Simulation summary

- tetragonal BaPtIn5 (P4/mmm), neutral vacancy on the Pt sublattice (V_Pt), simulation box of 28 atoms: r2SCAN density of states within about 0.4 eV of the Fermi energy 0.388 states/eV per atom
- Bi2Te3-type indium(III) telluride, substitutional Zr on the In site (Zr_In), substituted fraction x = 1/14: vdW-DF3-opt1 density of states within about 0.4 eV of the Fermi energy 0.378 states/eV per atom
- TaMo4CN4 (P3m1), O substituting for C, 1 in 4: r²SCAN+rVV10 density of states within about 0.4 eV of the Fermi energy 0.425 states/eV per atom
- trigonal Pt2InS3 (P-3m1), substitutional Cd on the In site (Cd_In), with 16.7% cadmium: HSE06 density of states within about 0.4 eV of the Fermi energy 0.177 states/eV per atom